Simulation summary

crystal	case	functional	remark	result
baddeleyite (zirconia)	N in an interstitial position (N_i), charge 0, spin 1/2, about C1 symmetry, nucleus: O with 3 Zr at 2.05 to 2.13 Å, 3.68 Å from the atom with the most spin	DD-PBE0 on HSE06 geometries	this charge is never the stable one	isotropic hyperfine interaction with the oxygen-17 nucleus -2.57 MHz; ¹⁷O axial hyperfine parameter b with A∥ = a + 2b -1.66 MHz; C_Q(¹⁷O) -0.93 MHz; spin-up minus spin-down electron count in the atom's Voronoi cell 0.009 electrons
SiHCl3 adsorbed on the Si-terminated HfSi(210) surface (b < c < a)	-	rev-vdW-DF2	some starts fell apart, so it may be short-lived	d_min(Cl–Hf), adsorbate Cl to surface Hf 2.58 angstrom; d_min(Si–Hf), adsorbate Si to surface Hf 2.61 angstrom; d_min(H–Hf), adsorbate H to surface Hf 1.95 angstrom; largest Cl-Si bond length inside the adsorbate 2.33 angstrom; Si-H bond length of the adsorbed species 1.69 angstrom
[Ni(NO3)(H2O)5]⁺ in aqueous solution	octahedral, triplet, ligand bound by 1 O; ligand, in any protonation state: nitrate	B3LYP-D4/C-PCM with no outer waters	-	internuclear distance between the most positively charged H and the O bonded to it 0.972 angstrom; zero-point energy (ZPE) 368.1 kJ mol⁻¹; nickel coordination number (CN) 6
HfCl4 on a Ge(100)-(2×1) slab whose dimer atoms each carry one Cl	non-dissociative adsorption, θ = 0.78 nm⁻²	r2SCAN+rVV10	-	slab deformation energy 0.23 eV; E(adsorbate in adsorbed geometry) − E(relaxed free adsorbate) 0.38 eV; interaction energy between the distorted adsorbate and distorted surface -1.01 eV; nonlocal dispersion component of E_ads -0.50 eV; zero-point energy change upon adsorption (ΔZPE) 0.02 eV; highest normal-mode wavenumber of the adsorbate in the harmonic approximation 386 cm^-1
single Co atom adsorbed on clean TiN(111) with Ti as the outermost layer	-	transition-state theory on r2SCAN+rVV10 with rev-vdW-DF2's prefactor	this method missed its lab check on barriers; functionals disagree on its spin; the slab's magnetism may be an artefact	hop frequency per pathway in the easiest direction at 25 °C 2e+10 s⁻¹; hop frequency per pathway in the easiest direction at 100 °C 5.2e+10 s⁻¹
reaction WCl5(g) + 2 SiCl4(g) + 13/2 H2(g) → WSi2(s) + 13 HCl(g)	-	ωB97M(2) with measured sublimation enthalpies and rev-vdW-DF2's formation energy of the solid	the same calculation in ωB97M-V missed its lab check	reaction enthalpy ΔH at T = 298 K 5.17 eV
Sn–Ir pair (neutral atoms, isolated)	lowest-lying state found, central collision (b = 0), energy in the centre-of-mass frame	scalar-relativistic MP2	not checked against measurements; lacks spin-orbit coupling, which matters here	closest-approach distance at 1 eV 1.891 angstrom; closest-approach distance at 3 eV 1.832 angstrom; closest-approach distance at 10 eV 1.693 angstrom; closest-approach distance at 30 eV 1.503 angstrom; closest-approach distance at 100 eV 1.251 angstrom; closest-approach distance at 300 eV 1.003 angstrom
Zr–Rh pair (neutral atoms, isolated)	lowest-lying state found, central collision (b = 0), energy in the centre-of-mass frame	scalar-relativistic Hartree-Fock	not checked against measurements	closest-approach distance at 1 eV 1.978 angstrom; closest-approach distance at 3 eV 1.757 angstrom; closest-approach distance at 10 eV 1.562 angstrom; closest-approach distance at 30 eV 1.359 angstrom; closest-approach distance at 100 eV 1.123 angstrom; closest-approach distance at 300 eV 0.907 angstrom